Calculated properties

Within DFT-HSE06, Ga,F-codoped monoclinic Hf0.5Zr0.5O2 (P21/c) with Ga on 3.12% of cation sites and F on 1.56% of anion sites (stress-free, one quasi-random Zr16Hf15GaO63F cell) (remark: not checked against measurements) is found to have a theoretical band gap (counting any defect levels) of 5.4 eV.
Within HSE06-D3(BJ)//r2SCAN+rVV10, the reaction Ga(C2H5)3(g) → Ga(C2H5)2* + C2H5* (dissociative adsorption) at the two atoms of one dimer (bare As and bare As) on clean (001) surface of AlAs in the c(4×4)β structure (the dimer is the middle one of its block, 1.28 nm² cell) (remark: r2SCAN+rVV10 missed its lab check on barriers) is found to have an activation barrier (from the adsorbed state) of 1.29 eV, a transition-state energy (relative to the separated reactants) of 0.27 eV and an overall barrier (largest rise from any state to a later one) of 1.29 eV.
AlP (F-43m) with Cd replacing 3.12% of the Al atoms (7.6×10²⁰ cm⁻³) (periodic array of neutral dopants, at the undoped r2SCAN lattice) was studied in DFT-r2SCAN (remark: not checked against measurements), where its mean linear lattice strain if the cell were freed equals 0.217 %, its linear lattice strain per dopant density equals 2.86 Å³ and its theoretical change in the band gap from the dopants' lattice strain alone equals 0.012 eV.
Within r2SCAN on HSE06 geometries, vanadium replacing Si in Si2N2O in Cmc21, orthorhombic (charge -2, spin 3/2, about C1 symmetry, nucleus: Si with 1 O at 1.65 Å and 3 N at 1.65 to 1.76 Å, 2.99 Å from the atom with the most spin) is found to have a net spin on the atom (in its Voronoi cell) of 0.021 electrons.
the reaction CH3CH(CH3)OH* → CH3CH(CH3)O* + H* on Mo(110) precovered with 1.7 C6H6 per nm² (1.75 nm² cell) was studied in r2SCAN+rVV10//rev-vdW-DF2 (remark: the same calculation in rev-vdW-DF2 missed its lab check on clean surfaces' barriers; any barrier to entering the layer is left out), where its energy of the transition state relative to the gas-phase reactant equals -0.80 eV.
Within DFT-HSE06, substitutional Ge next to Cu in an interstitial position in diamond cubic Si (charge 0, spin 1/2, about C2v symmetry, nucleus: Si with 4 Si at 2.36 to 2.39 Å and 1 Cu at 2.71 Å, 2.71 Å from the atom with the most spin) (remark: probably depends on the cell's size) is found to have a net spin on the atom (in its Voronoi cell) of 0.011 electrons, a net s spin on the atom (in its PAW sphere) of 0.003 electrons, a net p spin on the atom (in its PAW sphere) of -0.001 electrons and a net d spin on the atom (in its PAW sphere) of 0.002 electrons.
An O atom (in H3OSi; bonded to H and Si, and to Hf of the surface) of the adsorbed product of the step O-SiH2(NEt2)* + H2O → O-SiH2(OH)* + HNEt2 (earlier: SiH2(NEt2)2 binds at O-H and loses NEt2 as HNEt2) on hydroxyl-covered monoclinic HfO2(-111) with OH densities of 2.3 nm⁻² (terminal) and 2.3 nm⁻² (bridging) (coverage 0.76 per nm²) was studied in r2SCAN on r2SCAN+rVV10 geometries (remark: the product may have lower forms), where its Bader charge of O (ground state) equals -1.42 e, its Bader charge of O (with the core hole, counting its charge) equals -0.88 e and its adsorbate's gain of Bader electrons with the core hole (which overstates the charge transfer) equals 0.22.
Within rev-vdW-DF2, NbF5(ads) → NbF4(ads) + F(ads) on NbSi2(10-12) (Si termination, I precoverage 5.2 nm⁻²) (1.53 nm² cell) (remark: this method missed its lab check on clean surfaces' barriers; the saddle is mainly another motion than the bond's breaking; it binds differently on the clean surface) is found to have an energy of the transition state less that on the clean surface, both relative to the gas of 0.53 eV.